First-principles data

Q: What does SG4 give for MoMnAs (P4̄3m) (-0.75% uniaxial strain along [110])?
A: The DOS within ~0.4 eV of E_F is 0.470 states/eV per atom, the energy difference ΔE with respect to the unstrained lattice is 0.536 meV atom⁻¹ and the uniaxial tensile stress (negative in compression) is -1.471 GPa.

Q: What does PBEsol give for ZnPtAg₃ (Cm)?
A: The DOS within ~0.4 eV of E_F is 0.315 states/eV per atom.

Task: estimate the LDA result for TaCr₂Mo₈ (C2/m) (on the lattice of TaW2Mo8).
Answer: DOS within ~0.4 eV of E_F 0.716 states/eV per atom

Q: What does PBEsol give for TaTiPt₁₀ (C2/m)?
A: The DOS within ~0.4 eV of E_F is 0.769 states/eV per atom.

Q: What does PBEsol give for Pd₆Mn₅Fe (C2/m) (remark: not the ground state)?
A: The DOS within ~0.4 eV of E_F is 0.768 states/eV per atom, the DOS spin polarization near E_F is -39.80 % and the largest local magnetic moment (spin contribution) is 3.785 μ_B.

Q: What does PBEsol give for Mn₄Fe₇RhSi₄ (P4̄3m)?
A: The DOS within ~0.4 eV of E_F is 0.805 states/eV per atom, the DOS spin polarization near E_F is 83.09 % and the largest local magnetic moment (spin contribution) is 2.484 μ_B.

Task: estimate the HSE06 result for CoNiAg14 (Cmmm).
Answer: DOS within ~0.4 eV of E_F 0.272 states/eV per atom, DOS spin polarization near E_F 3.00 % and largest local magnetic moment (spin contribution) 2.049 μ_B

Q: What does LAK give for Hf₃TiP₄ (P3m1)?
A: The DOS within ~0.4 eV of E_F is 0.301 states/eV per atom.

Q: What does PBEsol give for TaW₄MoN₆ (P3m1)?
A: The DOS within ~0.4 eV of E_F is 0.663 states/eV per atom.

Q: What does LDA give for WSe2 (Pmn21) (at 8 GPa)?
A: The DOS within ~0.4 eV of E_F is 0.284 states/eV per atom.

Q: What does r2SCAN give for AgAu₂Al₃In (Amm2) (on the lattice of AgCu2Al3In)?
A: The DOS within ~0.4 eV of E_F is 0.334 states/eV per atom.

Q: What does WC give for BaSrCdLaTe4 (Imma) (Imma order with 50% unlike pairs) (remark: doubtful: the average over energy may be far from the value at the Fermi level itself, and can even change the other way)?
A: The DOS within ~0.4 eV of E_F is 0.442 states/eV per atom.

Q: What does PBEsol give for WCu3 (Pmmn) (on the lattice of WNi3)?
A: The DOS within ~0.4 eV of E_F is 0.745 states/eV per atom.

Task: estimate the mBEEF result for C₁₈H₁₂N₂Se₂ (P1̄) (at 6 GPa).
Answer: DOS within ~0.4 eV of E_F 0.053 states/eV per atom

Q: What does r2SCAN give for HfCoGe (Pnma) (+2.4% biaxial strain in the (001) plane, other dimensions held) (remark: doubtful: the average over energy may be far from the value at the Fermi level itself, and can even change the other way)?
A: The DOS within ~0.4 eV of E_F is 0.668 states/eV per atom.

Q: What does r2SCAN give for Al3B5P5As3 (P3m1)?
A: The DOS within ~0.4 eV of E_F is 0.077 states/eV per atom.